Simulation summary

Ta_4 adsorbed on TMS-functionalized α-cristobalite SiO₂(101) (2.4 O-TMS and 2.4 OH groups per nm²) by r2SCAN+rVV10 (remark: this method missed its lab check; reactions weren't searched for, so a lower one may exist) -> energy of the surface-bond-breaking configuration relative to the lowest-energy intact configuration -5.24 eV
Co_4/θ-TaN(0001):NH (1 ML, on the next N sites) by DFT-PBEsol (remark: an idealized termination; the same calculation in r2SCAN+rVV10 missed its lab check; reactions weren't searched for, so a lower one may exist) -> energy of the surface-bond-breaking configuration relative to the lowest-energy intact configuration -1.78 eV
a 4-atom Mo cluster on β-Si3N4(10-10) with 4.5 NH2 and 4.5 NH per nm² by r2SCAN+rVV10 (remark: this method missed its lab check; reactions weren't searched for, so a lower one may exist) -> energy of the surface-bond-breaking configuration relative to the lowest-energy intact configuration -0.78 eV
Fe_2 cluster supported on a MoTe₂ monolayer by r2SCAN+rVV10 (remark: this method missed its lab check; reactions weren't searched for, so a lower one may exist) -> energy of the surface-bond-breaking configuration relative to the lowest-energy intact configuration -1.79 eV